Simulation summary

According to constrained RPA (on PBEsol's bands without spin), nickelous iodide (NiI2) (Fd-3m) has a partially screened Coulomb interaction U of the frontier d bands (cRPA) of 1.5 eV, a Hund's exchange J_H of the frontier d bands from constrained RPA of 0.27 eV, a U_cRPA/W for the frontier d states of 1.56 and an energy cost of moving an electron between two ions divided by the hopping broadening of its orbitals of 1.89.

According to constrained RPA (on PBEsol's bands without spin), ClCuHO (P21) has a partially screened Coulomb interaction U of the frontier d bands (cRPA) of 3.4 eV, a Hund's exchange J_H of the frontier d bands from constrained RPA of 0.44 eV, a U_cRPA/W for the frontier d states of 2.47 and an energy cost of moving an electron between two ions divided by the hopping broadening of its orbitals of 2.81.

According to constrained RPA (on r2SCAN's bands without spin), CaMoO3 (Pnma) (bands: r2scan) has a partially screened Coulomb interaction U of the frontier d bands (cRPA) of 3.0 eV, a Hund's exchange J_H of the frontier d bands from constrained RPA of 0.30 eV, a U_cRPA/W for the frontier d states of 0.99 and an energy cost of moving an electron between two ions divided by the hopping broadening of its orbitals of 0.96.

At the constrained RPA (on PBEsol's bands without spin) level, CsF6Ni2 (Fd-3m) shows a partially screened Coulomb interaction U of the frontier d bands (cRPA) of 6.7 eV, a Hund's exchange J_H of the frontier d bands from constrained RPA of 0.59 eV and a U_cRPA/W for the frontier d states of 2.49.

According to constrained RPA (on PBEsol's bands without spin), AuCu2F8K (C2/m) (bands: pbesol) has a partially screened Coulomb interaction U of the frontier d bands (cRPA) of 2.7 eV, a U_cRPA/W for the frontier d states of 2.01 and an energy cost of moving an electron between two ions divided by the hopping broadening of its orbitals of 1.90.

At the constrained RPA (on PBEsol's bands without spin) level, potassium hexachloromanganate(IV) (K2MnCl6) (Fm-3m) shows a partially screened Coulomb interaction U of the frontier d bands (cRPA) of 3.4 eV, a Hund's exchange J_H of the frontier d bands from constrained RPA of 0.39 eV, a U_cRPA/W for the frontier d states of 9.13 and an energy cost of moving an electron between two ions divided by the hopping broadening of its orbitals of 11.51.

According to constrained RPA (on r2SCAN's bands without spin), F6VZr (Fm-3m) (bands: r2scan) has a partially screened Coulomb interaction U of the frontier d bands (cRPA) of 5.0 eV, a Hund's exchange J_H of the frontier d bands from constrained RPA of 0.47 eV, a U_cRPA/W for the frontier d states of 11.80 and an energy cost of moving an electron between two ions divided by the hopping broadening of its orbitals of 13.09.

According to constrained RPA (on PBEsol's bands without spin), copper(II) hydroxyfluoride (Cu(OH)F) (Pc) has a partially screened Coulomb interaction U of the frontier d bands (cRPA) of 1.9 eV, a U_cRPA/W for the frontier d states of 1.27 and an energy cost of moving an electron between two ions divided by the hopping broadening of its orbitals of 1.46.

According to constrained RPA (on PBEsol's bands without spin), spinel Cu2GeO4 (I41/amd) has a partially screened Coulomb interaction U of the frontier d bands (cRPA) of 2.6 eV, a U_cRPA/W for the frontier d states of 2.08 and an energy cost of moving an electron between two ions divided by the hopping broadening of its orbitals of 2.13.

At the constrained RPA (on PBEsol's bands without spin) level, double perovskite Ba2CoO6W shows a partially screened Coulomb interaction U of the frontier d bands (cRPA) of 3.0 eV, a Hund's exchange J_H of the frontier d bands from constrained RPA of 0.50 eV, a U_cRPA/W for the frontier d states of 1.63 and an energy cost of moving an electron between two ions divided by the hopping broadening of its orbitals of 2.08.

According to constrained RPA (on r2SCAN's bands without spin), Li3CrO4 (I-42m) (bands: r2scan) has a partially screened Coulomb interaction U of the frontier d bands (cRPA) of 4.6 eV, a Hund's exchange J_H of the frontier d bands from constrained RPA of 0.42 eV, a U_cRPA/W for the frontier d states of 12.19 and an energy cost of moving an electron between two ions divided by the hopping broadening of its orbitals of 10.19.

At the constrained RPA (on PBEsol's bands without spin) level, Li2O3Tc (C2/m) shows a partially screened Coulomb interaction U of the frontier d bands (cRPA) of 2.3 eV, a Hund's exchange J_H of the frontier d bands from constrained RPA of 0.28 eV and a U_cRPA/W for the frontier d states of 1.57.

According to constrained RPA (on PBEsol's bands without spin), BaNi2F6 (Fm-3m) has a partially screened Coulomb interaction U of the frontier d bands (cRPA) of 7.9 eV, a Hund's exchange J_H of the frontier d bands from constrained RPA of 0.65 eV, a U_cRPA/W for the frontier d states of 3.27 and an energy cost of moving an electron between two ions divided by the hopping broadening of its orbitals of 4.66.

According to constrained RPA (on r2SCAN's bands without spin), Li2Ag2O3 (I-4m2) (bands: r2scan) has a partially screened Coulomb interaction U of the frontier d bands (cRPA) of 2.3 eV, a U_cRPA/W for the frontier d states of 1.53 and an energy cost of moving an electron between two ions divided by the hopping broadening of its orbitals of 1.43.